Calculated properties

Within DFT (r2SCAN), Nb3V2Ge3 (P6_3/mcm) is found to have a theoretical density of 8.05 g/cm3, an energy relative to the most stable decomposition products of 24 meV atom⁻¹, an atomization energy per atom of 5.53 eV/atom and an electronic DOS g(EF) of 0.59 per eV per atom.

Within DFT-PBEsol, ZrWRu2P2 (P2_1/m) is found to have a theoretical density of 10.61 g/cm3 and an electronic DOS g(EF) of 0.63 per eV per atom.

Within DFT (r2SCAN), MgAlSi (Pnma) is found to have a theoretical density of 2.51 g/cm3, an energy relative to the most stable decomposition products of 77 meV atom⁻¹, an atomization energy per atom of 3.35 eV/atom and an electronic DOS g(EF) of 0.24 per eV per atom.

Within r2SCAN+rVV10, Zr2ReRh (Fm-3m) is found to have a theoretical density of 11.16 g/cm3, an energy relative to the most stable decomposition products of 38 meV atom⁻¹, an atomization energy per atom of 7.05 eV/atom and an electronic DOS g(EF) of 0.26 per eV per atom.

Hf3Mo2C4 (R-3m) was studied in DFT (r2SCAN), where its theoretical density equals 11.52 g/cm3, its energy relative to the most stable decomposition products equals 39 meV atom⁻¹, its atomization energy per atom equals 7.48 eV/atom and its electronic DOS g(EF) equals 0.30 per eV per atom.

SrSnSe2 (Pmn21) was studied in DFT (r2SCAN), where its theoretical density equals 5.10 g/cm3, its energy relative to the most stable decomposition products equals 38 meV atom⁻¹ and its atomization energy per atom equals 3.90 eV/atom.

Within DFT-PBEsol, Heusler YPd2Bi is found to have a theoretical density of 10.64 g/cm3 and an electronic DOS g(EF) of 0.31 per eV per atom.

Within r2SCAN+rVV10, SrPdAs (P6_3/mmc) is found to have a theoretical density of 6.38 g/cm3, an energy relative to the most stable decomposition products of 6 meV atom⁻¹, an atomization energy per atom of 4.22 eV/atom and an electronic DOS g(EF) of 0.62 per eV per atom.

Zn3In2S4 (P-4m2) was studied in r2SCAN+rVV10, where its theoretical density equals 4.74 g/cm3, its energy relative to the most stable decomposition products equals 111 meV atom⁻¹ and its atomization energy per atom equals 3.21 eV/atom.

RbHoO2 (R-3m) was studied in DFT (r2SCAN), where its theoretical density equals 6.96 g/cm3 and its energy relative to the most stable decomposition products equals -109 meV atom⁻¹.

ZrF (R-3m) was studied in r2SCAN+rVV10, where its theoretical density equals 5.60 g/cm3, its energy relative to the most stable decomposition products equals 64 meV atom⁻¹, its atomization energy per atom equals 5.92 eV/atom and its electronic DOS g(EF) equals 0.21 per eV per atom.

Na4Ru(NO2)6·H2O (C2/c) was studied in DFT (r2SCAN), where its theoretical density equals 2.65 g/cm3, its energy relative to the most stable decomposition products equals 100 meV atom⁻¹ and its atomization energy per atom equals 3.98 eV/atom.

Within DFT (r2SCAN), hexagonal tantalum diboride is found to have a theoretical density of 12.30 g/cm3 and an electronic DOS g(EF) of 0.31 per eV per atom. Measurements on it find a density of 12.58 g/cm³.

Within DFT (r2SCAN), trinickel boride (I-4) is found to have a theoretical density of 8.57 g/cm3, an energy relative to the most stable decomposition products of 40 meV atom⁻¹, an atomization energy per atom of 5.22 eV/atom and an electronic DOS g(EF) of 0.67 per eV per atom. In experiments on Ni3B (Pnma), the density is 8.19 g/cm³ (X-ray).

Tm5Pd2Bi (I4/mcm) was studied in DFT (r2SCAN), where its theoretical density equals 10.59 g/cm3, its energy relative to the most stable decomposition products equals -2 meV atom⁻¹ and its electronic DOS g(EF) equals 0.60 per eV per atom.

sodium hexachlorostannate(IV) (P312) was studied in DFT (r2SCAN), where its theoretical density equals 2.63 g/cm3, its energy relative to the most stable decomposition products equals 17 meV atom⁻¹ and its atomization energy per atom equals 3.05 eV/atom.

Within DFT (r2SCAN), scheelite-type yttrium arsenate is found to have a theoretical density of 5.41 g/cm3 and an atomization energy per atom of 5.67 eV/atom. Experiment gives YAsO4 (chernovite (zircon type), I41/amd) a density of 4.85 g/cm³.

TlHgCl3 (Pnma) was studied in r2SCAN+rVV10, where its theoretical density equals 6.34 g/cm3, its energy relative to the most stable decomposition products equals -15 meV atom⁻¹ and its atomization energy per atom equals 2.43 eV/atom.

Within DFT (r2SCAN), LaAgO2 (R-3m) is found to have a theoretical density of 5.95 g/cm3 and an atomization energy per atom of 5.49 eV/atom.

YPd2Si2 (I4/mmm) was studied in DFT (r2SCAN), where its theoretical density equals 7.00 g/cm3, its energy relative to the most stable decomposition products equals -71 meV atom⁻¹, its atomization energy per atom equals 5.31 eV/atom and its electronic DOS g(EF) equals 0.44 per eV per atom.

Within r2SCAN+rVV10, alpha-tin monoxide (P4/nmm) is found to have a theoretical density of 6.52 g/cm3, an energy relative to the most stable decomposition products of 39 meV atom⁻¹, an atomization energy per atom of 4.58 eV/atom and an electronic DOS g(EF) of 0.02 per eV per atom. Experiment gives it a density of 6.45 g/cm³ (given as specific gravity) and a cohesive energy of 837.1 kJ/mol (enthalpy of atomisation at 298.15 K).

Within DFT (r2SCAN), LaOF (F-43m) is found to have a theoretical density of 6.10 g/cm3 and an atomization energy per atom of 6.65 eV/atom. In experiments on LaOF (CaF2 type, Fm-3m), the density is 6 g/cm³ (X-ray density from lattice constants, X-ray diffraction).

Rh8Sn13Te12 (R-3) was studied in r2SCAN+rVV10, where its theoretical density equals 7.85 g/cm3, its energy relative to the most stable decomposition products equals 42 meV atom⁻¹, its atomization energy per atom equals 4.16 eV/atom and its electronic DOS g(EF) equals 0.15 per eV per atom.

Within DFT (r2SCAN), NaSrPO4 (P3m1) is found to have a theoretical density of 3.80 g/cm3, an energy relative to the most stable decomposition products of 10 meV atom⁻¹ and an atomization energy per atom of 5.37 eV/atom.